Task: estimate the r2SCAN result for LiInSi$_2$O$_6$ (C2/c).
Answer: m*$_{DOS}$ (electrons) 0.47 m₀, effective DOS N$_c$ (T = 300 K) 8.2e+18 cm^-3, energy separation between the two lowest conduction bands 2.73 eV, effective mass (holes) 5.1 m₀, m*$_{DOS}$,h 7.5 m₀ and valence-band effective DOS at 300 K 5.2e+20 cm^-3

Q: What does r²SCAN+rVV10 give for K$_3$ScPu$_2$S$_6$ (potassium scandium plutonium sulfide) (C2/m)?
A: The m*$_{DOS}$ (electrons) is 18 m₀, the effective DOS N$_c$ (T = 300 K) is 1.8e+21 cm^-3, the energy of the next same-spin conduction band above the lowest conduction band is 0.00 eV, the m*$_{DOS}$,h is 23 m₀, the valence-band effective DOS at 300 K is 2.7e+21 cm^-3 and the splitting between the top valence band and the next same-spin band is 0.00 eV.